DFT results

Crystal & Space group & System & Method & Remark & Minimum optical phonon frequency ω_min at the Γ point (imaginary modes negative) [1/cm] \\
\hline
MgNaAs & P4/nmm & uniaxial strain ε = +1.5% along [001] & PBE & - & 83.48 \\
La2Au4AgPb & R-3m & - & MACE-MPA-0 (machine-learned potential) & - & 27.09 \\
PtHfS2Se2 & Pm & +4.5% shear deformation between [010] and [100] & PBE+D3(BJ) & - & 74.38 \\
VSe2 & - & 2D sheet & SevenNet-0 (machine-learned potential) & - & 118.1 \\
ZnCdSSe & P3m1 & (0001) biaxial strain, ε = -1% & PBE & - & 46.29 \\
ZrTe2 & P-3m1 & +0.75% biaxial strain in the (0001) plane & LDA & - & 103.9 \\
Zn3MgS2Se2 & P3m1 & - & PBEsol+D3 & - & 36.78 \\
C15 ZrZn2 & Fd-3m & - & optB88-vdW & - & 111.3 \\
Ti2CaBaO6 & Imm2 & - & SevenNet-l3i5+D3(BJ) (machine-learned potential) & - & -101.5 \\
PtS2 & P-3m1 & +1% biaxial strain in the (0001) plane & PBE+D3(BJ) & - & 284.8 \\
ScLaMgO4 & I4mm & - & SevenNet-l3i5 (machine-learned potential) & - & -215.3 \\
Al2PAs & Pm & constrained to the Ga2PAs lattice & GFN1-xTB (tight binding) & - & 59.43 \\
Sn2PbSe3 & P-3m1 & - & PBE & - & 11.47 \\
SnGe3Te4 & R3m & - & optB88-vdW & - & 40.45 \\
AlScY2O6 & P4/mmm & - & PBEsol & - & -291.7 \\
Zr3SnS2Se6 & Pm & - & GFN1-xTB (tight binding) & doubtful: it relaxed to a cell whose proportions differ from the given one's by over 8% & 19.69 \\
PbYPI2 & P-6m2 & at 4 gigapascals & PBE+D3(BJ) & - & -155.4 \\
BiTl2Na & Fm-3m & - & SevenNet-0 (machine-learned potential) & - & 37.49 \\
1T-SnSe2 & P-3m1 & - & PBE+D3 & - & 119.5 \\
AlScYN3 & P3m1 & uniaxial strain ε = -1.2% along [1-100] & LDA & - & 148.6 \\
SrLi3AuSb2 & R3m & - & MACE-MPA-0 (machine-learned potential) & - & 33.96 \\
Ni2LaGe2 & I4/mmm & uniaxial strain ε = +1% along [001] & LDA & - & 43.32 \\
ZrHfC2 & P4/mmm & - & PET-MAD-S 1.6 (machine-learned potential) & - & 165.0 \\
GaInPAs & P3m1 & at 4 gigapascals & optB88-vdW & - & 49.55 \\
InAgPCl & P3m1 & (10-10) biaxial strain, ε = +1.5% & PBE & - & 21.73 \\
MgPb2S2Se & P3m1 & constrained to the Pb2CdS2Se lattice & PET-OMAD-S (machine-learned potential) & - & 45.11 \\
WZ InAs & - & (11-20) biaxial strain, ε_∥ = +1%, ε_⊥ = 0 & PET-OMat-S (machine-learned potential) & - & 42.33 \\
NbRu2HfO8 & P2/m & - & SevenNet-l3i5 (machine-learned potential) & - & 10.07 \\
In2Ag2CsAs3 & P-4m2 & (001) biaxial strain, ε_∥ = +1.5%, ε_⊥ = 0 & PBEsol & - & -115.5 \\
Ta2MnFe & P4/mmm & - & MACE-MPA-0 (machine-learned potential) & - & 97.44 \\
Co2Nb & Fd-3m & constrained to the MoCo2 lattice & SevenNet-0 (machine-learned potential) & - & 76.14 \\
HfNBr & - & 2D sheet, isotropic in-plane strain of +3% & PBEsol & - & 49.94 \\